Simulation summary

r²SCAN run on tetragonal Ba₂Mn₂Ni₄BeSiAs₄ (#139) finished: formation energy = -0.75 eV/atom
r2SCAN+rVV10 run on Zn5Te3Se2 (P21) finished: formation energy = -0.63 eV/atom
r²SCAN run on tetragonal Hf₂VAu (#129) finished: formation energy = -0.32 eV/atom
r²SCAN run on hexagonal Sc₂Mn₃Ru (#194) finished: formation energy = -0.27 eV/atom
r²SCAN run on ZrTcO4 (P-421m) finished: formation energy = -2.65 eV/atom
r²SCAN run on trigonal ScAl₂N₃ (#156) finished: formation energy = -1.73 eV/atom
r2SCAN+U run on cubic BaMo₂O₄ (#227) finished: formation energy = -2.24 eV/atom
r2SCAN+rVV10 run on trigonal ordered FrNdMg₀.₅Cd₀.₅Po₃ (#156) finished: formation energy = -1.08 eV/atom
r2SCAN+rVV10 run on monoclinic CaBi₂O₄ (#12) finished: formation energy = -1.90 eV/atom
r²SCAN run on hexagonal Nb₇Fe₆B₈ (#175) finished: formation energy = -0.54 eV/atom
HSE06 run on tetragonal Mg₂CoO₄ (#91) finished: formation energy = -2.01 eV/atom
r2SCAN+U run on triclinic TiNb₂O₄ (#1) finished: formation energy = -2.68 eV/atom